Calculated properties

crystal  symmetry  functional  remark  compression modulus [GPa]
As2OS2  P1  SevenNet-0+D3(BJ) (machine-learned potential)  -  20
Fe2Pd4CuPt  Cmmm  MACE-MPA-0 (machine-learned potential)  -  180
Ba2AlGeP  P21/m  GGA-PBEsol  -  36
Ti4VC4  I4/m  PET-OMat-S (machine-learned potential)  -  201
ScPd4ZnGa2  P4/mmm  GGA-PBEsol  -  155
GaHfZr  P4/nmm, no. 129  MACE-MPA-0 (machine-learned potential)  -  88
Hg4MnSe2Te3  Imm2, no. 44  PET-OMat-S (machine-learned potential)  not the ground state  37
CLaSi2V2  P4/mmm, no. 123  GGA-PBEsol  -  160
CaI6MgV  P312, no. 149  PET-OMat-S+D3(BJ) (machine-learned potential)  -  17
ordered K3AuSe1.5S0.5  R3, no. 146  GGA-PBEsol  -  19
C2Hf3N4V3  P3m1, no. 156  MACE-MPA-0 (machine-learned potential)  -  250
CuLaSr2  P4mm, no. 99  PET-OMat-S (machine-learned potential)  -  21
PbB2SiO6  R-3  GGA-PBEsol  -  142
AgAuK2Te2  P-6m2, no. 187  GGA-PBEsol  -  30
BaCa2S3  Immm, no. 71  PET-OMat-S (machine-learned potential)  -  49
GaHfV  Imma, no. 74  GGA-PBEsol  -  150
Br5Rb4Tl  I4, no. 79  HSE12s  -  14
Co2MgSi2Sr  P-3m1, no. 164  PET-OMat-S (machine-learned potential)  -  78
MoRuVW  F-43m, no. 216  PET-OMAD-S (machine-learned potential)  -  264
N2SiZn  R3m, no. 160  SevenNet-l3i5+D3(BJ) (machine-learned potential)  -  197
In4Lu3Sc  I4/mmm, no. 139  HSE  -  63
GaLiSe4Zn2  I-42m, no. 121  GGA-PBEsol  -  52
Cu3PSe4  P-43m, no. 215  DFT-LDA  -  81
Al3Pd2PtZr3  P-62m, no. 189  SevenNet-0 (machine-learned potential)  -  129
Cl4CsRb2Tl  I4/mmm, no. 139  PET-OMat-S+D3(BJ) (machine-learned potential)  -  17
Cu2NiO4Si  P2/m, no. 10  GGA-PBEsol  -  187
F3SSe2Y3  R32, no. 155  GGA-PBEsol  -  103
LuGaB2O6  R-3  DFT-LDA  -  201
AsP2RbZn4  P4/mmm, no. 123  GGA-PBEsol  -  40
HgTe3Zn2  C2, no. 5  Stillinger-Weber (force field)  doubtful  69
OSn2Zr6  P-3m1, no. 164  MACE-MPA-0 (machine-learned potential)  -  125
Sc3Ir2Zn  P4/mmm  PET-OMAD-S (machine-learned potential)  -  124